Computed values

With ωB97X-D3(BJ), we obtain for the gas-phase abstraction MoBr4 + H → MoBr3 + HBr a ΔrS(298 K, 1 bar) of 52.0 J/(mol K) and a ΔZPE of reaction of 13.3 kJ mol⁻¹.
With r²SCAN+rVV10, we obtain for a vacuum-separated HfO2 (110) slab containing 3 cation planes and constructed from the cubic structure (space group Fm-3m) (bare, held to its symmetry) (remark: not checked against measurements; keeps its phase only while its symmetry is held; the k-mesh can miss a band edge) a bulk-referenced electron affinity (average of the two surfaces) of 1.32 eV.
Calculations on a surface Zn atom (bonded to 3 O, and to N of the adsorbate; 1.5 Å below the adsorbate-free surface's top heavy atom) beside intact adsorbed Zr(NMe2)4 on bare, unpassivated amorphous InGaZnO4 (coverage 0.86 per nm²) with r²SCAN ΔSCF on r²SCAN+rVV10 geometries (remark: its lab check passed, but had no case like this; one small patch, and a learned potential made the glass; partly dissociated, with a bond stretched by over 18%) yield a Zn 2p3/2 binding energy shift relative to the substrate peak of 0.29 eV, an initial-state contribution to the Zn 2p3/2 core-level shift relative to the substrate peak of 0.45 eV and a final-state component of the Zn 2p3/2 CLS (referenced to the substrate line) of -0.16 eV.
With CCSD(T)//ωB97X-D3(BJ), we obtain for the gas-phase dissociative electron attachment e⁻ + GaCl(NH2) → GaCl + NH2⁻ (remark: not checked against measurements) a thermochemical reaction threshold ΔE(0 K) of 0.64 eV.
With transition-state theory on rev-vdW-DF2//r²SCAN+rVV10, we obtain for the reaction SiH4(g) + H* → SiH3* + H2(g) (exchange with a surface group; the molecule's H atom bonds to the surface group's H atom, and the rest of the molecule stays on the surface) at a surface N atom on AlN(000-1) with adsorbed H (H on three top atoms in four, 1.00 nm² cell) (remark: not checked against measurements) a log10(rate/s⁻¹) per free site from the gas at 1 Torr, 1100 °C of 1.0, a log10(rate/s⁻¹) per free site from the gas at 1 Torr, 1350 °C of 1.3 and a log10(rate/s⁻¹) per free site from the gas at 1 Torr, 1600 °C of 1.6.
With ωB97X-D3(BJ), we obtain for gaseous GeF2⁻ (doublet, anion of: difluorogermylene) a central atom–ligand distance d(Ge–F) of 1.837 angstrom and a F–Ge–F angle of 95 °.
With DD-PBE0 on HSE06 geometries, we obtain for the Pt(i) defect in beta-Si3N4 (space group P6_3/m) (charge +1, spin 1/2, about Ci symmetry, nucleus: Si with 4 N at 1.73 to 1.74 Å, 5.65 Å from the atom with the most spin, mean of 2 alike) a local spin population from Voronoi analysis of 0.000 electrons.
With r²SCAN, we obtain for interstitial F diffusion in diamond cubic Si (path: the lowest for long-range travel, charge -1) (remark: this method missed its lab check) a lowest principal value of the elastic dipole difference, saddle point minus orientation-averaged ground state (positive = expansive) of -7.1 eV, a ΔP2 (ΔP1 ≤ ΔP2 ≤ ΔP3), principal values of the saddle-point elastic dipole minus the orientation-averaged ground-state dipole, positive = expansive of 4.0 eV and a largest principal value of the saddle-point elastic dipole tensor relative to the orientationally averaged ground-state dipole tensor (positive for lattice expansion) of 4.0 eV.
Calculations on the etch step (*O)3Si(OH) + HF(g) + HF(g) → (*O)3SiF + HF(g) + H2O(g) (HF replacing OH, with a second HF as the proton's relay) on amorphous SiO2 with a free OH density of 1.4 nm⁻² (at the Si that starts bonded to O at 1.62, O at 1.63, O at 1.65 and O at 1.66 Å, whose 1.62 Å bond breaks, 1.45 nm² cell) with transition-state theory on RPBE//r²SCAN+rVV10 (remark: r2SCAN+rVV10 missed its lab check on barriers; a higher saddle may lie on the way; one patch of a glass that a learned potential made; one site of one small amorphous model; the surface is metastable, as it has a lower form) yield a log10 of the rate constant in s⁻¹ for reaction from the adsorbed state at 25 °C of -2.1, a log10 of the rate constant in s⁻¹ for reaction from the adsorbed state at 250 °C of 4.8 and a log10 of the rate constant in s⁻¹ for reaction from the adsorbed state at 600 °C of 8.5.
Calculations on the Langmuir–Hinshelwood step Al(CH3)3* + MoO2I2* → Al(CH3)3I* + MoO2I* on Mo(110) with harmonic transition-state theory on optB88-vdW//rev-vdW-DF2 (remark: the same calculation in rev-vdW-DF2 missed its lab check on barriers; an adsorbate has partly split; a pose with a barely broken bond is lower; a bond is so stretched that an adsorbate may be little more than its pieces; close to its periodic image, so may depend on the cell's size; only an estimate, as no saddle converged) yield a log10 of the backward rate constant in site⁻¹ s⁻¹ at 300 °C and unit coverages of 7.8.
Calculations on CaCu (space group P2_1/m) (r2SCAN structure, axes b < a < c) with LAK + Boltzmann transport with a constant relaxation time (remark: the same calculation in r2SCAN missed its lab check on Hall coefficients for a constant mean free path; so anisotropic that a polycrystal's value can lie far from the mean) yield an ordinary Hall coefficient R0 in the weak-field limit at 295 K, averaged over directions (negative for electron-like carriers) of -2.74 ×10⁻¹⁰ m³/C.
Calculations on a Ga atom (neighbours O at 1.86, 1.91, 1.92 and 2.13 Å; H at 1.83 Å; nearest metal Ga at 3.00 Å; 1.83 Å from the defect) with the most spin in its sphere at an O vacancy holding two H (charge +1; as H2; the missing O was bonded to 1 In and 2 Ga; nearest metals Ga at 2.1 Å, In at 2.5 Å, Ga at 2.6 Å, Ga at 2.9 Å and Ga at 3.4 Å) in amorphous In-Ga-Zn-O (In:Ga:Zn = 1:4:1) with LAK on r²SCAN geometries (remark: a learned potential made the glass; this form is never the stable one in HSE06) yield a s-orbital spin population in the atom's PAW sphere of 0.077 electrons, a p spin population ρp inside the atom's PAW sphere of 0.092 electrons and a d component of the site-projected spin magnetisation (PAW sphere) of 0.013 electrons.
Calculations on Ca2MgPd2 (space group Immm) (r2SCAN structure, axes a < b < c) with PBEsol yield a ⟨vF⟩ of 7.26 ×10⁵ m/s.
Calculations on the reaction Cu(Me-amd)* → Cu(CH3NC(CH3)NCH2)* + H* on Cu(111) (Me-amd: N,N'-dimethylacetamidinate) with r²SCAN+rVV10//rev-vdW-DF2 (remark: the same calculation in rev-vdW-DF2 missed its lab check) yield an ETS − EIS, with the adsorbed reactant as initial state of 1.03 eV and an energy of the activated complex relative to the reactant in the gas phase of -2.59 eV.
With r²SCAN+rVV10, we obtain for monoclinic (P21/c) ZrO2 with Mg on 3.12% of the cation sites and compensating vacancies on 1.56% of the O sites (stress-free, one quasi-random Zr31MgO63 cell) a mass density ρ of 5.715 g cm⁻³ and an effective frequency of the polar lattice vibrations of 350 cm-1.
Calculations on the Rh adatom on the Al-terminated (210) surface of CsCl-type RhAl (ideal cut, lowest-energy termination) with PBEsol + transition-state theory with r²SCAN vibrations (remark: the same calculation in r2SCAN missed its lab check on pure metals' adatoms; a lower path may exist) yield a lg D_defect (D in cm²/s, 300 °C, ⊥ [001]) of -23.6, a common logarithm of the surface mass-transport product δD (cm³/s) across [001] in stoichiometric material at 100 °C of -52.2, a common logarithm of the surface mass-transport product δD (cm³/s) across [001] in stoichiometric material at 300 °C of -36.8 and a common logarithm of the surface mass-transport product δD (cm³/s) across [001] in stoichiometric material at 400 °C of -32.5.
Calculations on MgO with the sodium chloride structure ((111) film at 0% biaxial strain, space group Fm-3m, pseudocubic axes a ≤ b ≤ c, single domain at 0 K and fixed strain) with LDA (remark: not checked against measurements; r2SCAN+rVV10 misses the rise in permittivity seen in real (Be,Mg)O films) yield an average total (electronic + ionic) dielectric constant of 9.42, an out-of-plane static dielectric constant of 9.42, an a-axis static dielectric constant of 9.42, a static κ along the b axis of 9.42 and a static permittivity εc of 9.42.
With r²SCAN+rVV10, we obtain for the reaction AlMe3 → C3H8Al* + H* (by C-H scission; AlMe3 = trimethylaluminium) at a full inhibitor layer of butanethiol (bound by BuSH → C4H9* + S* + ½ H2; 2.7 per nm²) on pristine W(110) (1.48 nm² cell) (remark: the inhibitors move aside, over an unknown barrier) a Bader atomic charge of the W atom taking part in the reaction, at the transition state of 0.34 e, a Bader atomic charge of the C atom taking part in the reaction, at the transition state of -0.96 e and a Bader atomic charge of the H atom taking part in the reaction, at the transition state of -0.17 e.
Calculations on loss of neutral SnCl3 on electron ionization of gaseous SnCl3(NC4H8) to leave a rearranged NC4H8⁺ cation and 2 free electrons (ligand: pyrrolidino) with ωB97M-V//ωB97X-D3(BJ) (remark: not checked against measurements) yield a thermochemical reaction threshold ΔE(0 K) of 7.65 eV.
With r²SCAN+rVV10//rev-vdW-DF2, we obtain for the reaction Sc(C2H5)I2* + H* → ScI2* + C2H6* on the Al/Sc-terminated Al3Sc(111) surface (remark: the same calculation in rev-vdW-DF2 missed its lab check; the saddle is only one stage's, and another may be higher; DFT didn't follow the whole path) an activation energy Ea (reference: reactants adsorbed separately) of 0.78 eV.
With ωB97M-V//ωB97X-D3(BJ), we obtain for the gas-phase dissociative ionization e⁻ + SnF(OH) → SnF⁺ + OH + 2 e⁻ (remark: not checked against measurements) a thermochemical reaction threshold ΔE(0 K) of 11.33 eV.
With rev-vdW-DF2, we obtain for the splitting of surface-bound SiHN(C(CH3)(NCH(CH3)2))(CH(CH3)2) into surface-bound SiH and N,N'-diisopropylacetamidinate fragments on the Si-terminated (111) face of CoSi2 (iPr-amd: N,N'-diisopropylacetamidinate) (remark: not checked against measurements) a reaction energy for separately adsorbed reactants and products of -0.11 eV.
With transition-state theory on rev-vdW-DF2//r²SCAN+rVV10, we obtain for the reaction F* + aniline → NHPh* + HF on a-Al2O3 with 7.2 F/nm² (1.11 nm² cell, gas at 10 Pa) (remark: not checked against measurements; one patch of a glass that a learned potential made; the slab has a lower form) an activation energy from the local Arrhenius slope for gaseous product desorption at 250 °C of 0.29 eV and a log10 k_des (k_des in s⁻¹) for the gaseous product at 250 °C of 12.4.
With r²SCAN, we obtain for La on Si's site in a stack of amorphous SiO2 between W(110) electrodes with 1.8 more O per nm² (3.0 Å from the electrode's outer plane at interface 1, at a site bonded to 4 O, 8.8×10¹³ per cm²) (remark: one site in one model; the defect moves or rebonds away from this site; includes another atom's leaving its site; not checked against measurements) a formation energy at the electrode's Fermi level (against double hcp La and Si) of -3.16 eV.